At the WC level, TiWAl6 (Cmmm) shows an electronic DOS in a window of about ±0.2 eV centered on the Fermi energy of 0.245 states/eV per atom.
According to GLLB-SC, cubic double perovskite Sr2AlSbO6 has an average electron effective mass of 0.37 mₑ.
According to PBE, Ni3AgIn6 (P3m1) (under biaxial strain of -2.4% in the (11-20) plane) has an electronic DOS in a window of about ±0.2 eV centered on the Fermi energy of 0.263 states/eV per atom.
At the MACE-MPA-0 (machine-learned potential) level, YHF (F-43m) (at 12 GPa) (remark: without LO-TO splitting) shows an ω_max(Γ) of 990 cm^-1.
According to MEAM (force field), delta-Pd2Al3 (under biaxial strain of +3% in the (11-20) plane) has a cell volume per atom of 15.2 A^3/atom.
According to r²SCAN, YZrNO2 (Pmma) has a heat of formation of -2.76 eV atom⁻¹.
According to PET-OMAD-S (machine-learned potential), chalcopyrite CuGaTe2 (under biaxial strain of +0.8% in the (001) plane) has a cell volume per atom of 27.1 A^3/atom.
According to PBEsol, NbMo (Pm-3m) (remark: without LO-TO splitting) has an ω_max(Γ) of 258 cm^-1.